α-cristobalite SiO<sub>2</sub>(101) surface with 4.9 single silanol groups/nm², reaction Ga-O-H* + GaMe3 → Ga-O-GaMe2* + CH4 (next cycle's ligand exchange; following O-H* + GaMe3 → O-GaMe2* + CH4 and then O-GaMe2* + H2O → O-GaMe(OH)* + CH4 and then O-GaMe(OH)* + H2O → O-Ga(OH)2* + CH4; the grafted Ga is bonded to one O and one OH of the surface), 1.63 nm² cell; HSE06-D3(BJ)//r²SCAN+rVV10 (remark: not checked against measurements; the starting surface has a lower form); adsorption energy E<sub>ads</sub> of the reactant (negative = exothermic) -0.92 eV; final-state energy with the by-product desorbed, referenced to the isolated reactants -1.25 eV; E(separated products) − E(separated reactants) at the best site found -1.36 eV; reaction energy ΔE<sub>r</sub> before product desorption, referenced to the separated reactants -1.36 eV; desorption energy E<sub>des</sub> of the gaseous product 0.11 eV